{"formula": "monoclinic hafnium(IV) oxide", "case": "La substitutional on Hf (La_Hf), spin magnetic moments of 2 and 1 μB in charge states +1 and 0, respectively", "xc": "DD-r2SCAN + one-dimensional multiphonon theory with HSE06 coupling", "remark": "the same atoms are lower as another defect; the host also self-traps holes; from an extrapolated curve; near or past the s-wave limit, so it only shows fast capture; such values missed their lab check badly, and real capture can be far faster", "direct multiphonon capture cross-section at 300 K (hole capture at charge 0) [cm²]": 6e-14}
{"formula": "4H-SiC", "sg": "P63mc", "case": "Mn on Si's site, on the quasi-cubic site of Si, net spin 3 μB at charge 0 and 4 μB at charge -1", "xc": "DD-r2SCAN + one-dimensional multiphonon theory with HSE06 coupling", "remark": "from an extrapolated curve; other routes probably dominate; such values missed their lab check badly, and real capture can be far faster", "direct multiphonon capture cross-section at 300 K (electron capture at charge 0) [cm²]": 1.4e-22, "direct multiphonon capture cross-section at 300 K (hole capture at charge -1) [cm²]": 2.2e-20}